First-principles data

Crystal  Symmetry  Case  Theory  Remark  Result
Sr3CoBi2O9  No. 164  -  SevenNet-0 (machine-learned potential)  -  mean atomic volume 14.6 Å³ per atom
SnS  No. 31  -  DFT-PBEsol  doubtful: it includes the strain energy of another functional's geometry  relative energy E_rel (reference: P4/nmm structure) -93.83 meV per atom
SrLu2HfO6  R-3  +1% biaxial strain in the (0001) plane  DFT-r2SCAN  -  average electron effective mass 0.46 mₑ
In6AlAs5Sb2  No. 160  at the lattice parameters of In6AlP5Sb2  DFT-HSE06  -  theoretical electronic band gap 0.21 eV
C2N2Se3  No. 62  -  DFT (LDA)  -  average electron effective mass 0.65 mₑ
PtPd2Sn  No. 123  -  DFT-HSE06  -  mean density of states in a window of roughly ±0.4 eV centred on E_F 0.221 states/eV per atom
Ta2OsIr2NiZn2  No. 21  -  DFT-r2SCAN  -  unit cell dimension a 5.846 angstrom; lattice parameter b 17.45 angstrom; lattice parameter c 6.822 angstrom; ρ 16.12 g/cm^3; average nearest-neighbor distance ⟨d_NN⟩ 2.650 angstrom; shortest bond length from Zn to its first coordination sphere 2.636 angstrom
Lu6O3N2  No. 12  (100) biaxial strain, ε = -0.75%  DFT-PBEsol  -  mean atomic volume 13.8 Å³ per atom
RhAg3Cu4  No. 10  -  DFT-r2SCAN  -  mean atomic volume 14.0 Å³ per atom
C12H6N2O2S  No. 14  -  r2SCAN+D3(BJ)  doubtful: the result may have an error that comes from the set-up or the analysis  harmonic mean of the directional hole effective masses 3.225 mₑ
LaGdNi4Ga2  No. 187  at p = 8 GPa  DFT-r2SCAN  -  theoretical electronic band gap 0.00 eV
Ca2Zr3O8  C2/m  -  SevenNet-l3i5 (machine-learned potential)  -  wavenumber of the lowest-lying optical phonon at the Brillouin zone centre (negative if imaginary) 99.48 cm-1
PbMgS2  P3m1  at 8 GPa  PET-MAD-S 1.6 (machine-learned potential)  -  mean atomic volume 24.3 Å³ per atom
Tl3AlSn4  No. 65  -  MS-PBEl  doubtful  mean density of states in a window of roughly ±0.2 eV centred on E_F 0.388 states/eV per atom
TiMoCr2N4  No. 25  at p = 4.5 GPa  DFT-PBEsol  -  mean density of states in a window of roughly ±0.2 eV centred on E_F 0.483 states/eV per atom; spin polarization P close to the Fermi level -27.60 %; largest local spin magnetic moment μ_spin 1.928 Bohr magnetons
SrCaAs4  No. 12  -  DFT-PBEsol  -  mean density of states in a window of roughly ±0.2 eV centred on E_F 0.378 states/eV per atom
Cs2Li4MoO6  No. 164  -  LDA+U  -  harmonic mean of the directional hole effective masses 1.867 mₑ
KAlSe2  No. 122  -  vdW-DF3-opt1  -  E_f -1.14 eV per atom
Ti6Co5Ir  Immm  -2% uniaxial strain along [010]  DFT-HSE06  -  net magnetic moment μ 0.45 μB/atom
Co2Fe5Ni5  No. 12  -  r2SCAN+rVV10  -  theoretical electronic band gap 0.00 eV
Sc4BiSe3  No. 47  +2.4% strain applied along the [010] axis  LAK  -  mean density of states in a window of roughly ±0.2 eV centred on E_F 0.568 states/eV per atom
Pd2Pt7AuAg  No. 8  +1% (010) biaxial strain, out-of-plane dimension fixed  DFT-r2SCAN  -  mean density of states in a window of roughly ±0.4 eV centred on E_F 1.252 states/eV per atom; ΔE vs. the undeformed cell 4.296 meV per atom; average in-plane normal stress (+ tensile, − compressive) 4.219 GPa
C12H7NO3  P-1  at 1 GPa  HSE06+D3  -  theoretical electronic band gap 2.86 eV
VCr7  I4/mmm  at 6 GPa  DFT-PBEsol  -  mean density of states in a window of roughly ±0.2 eV centred on E_F 0.589 states/eV per atom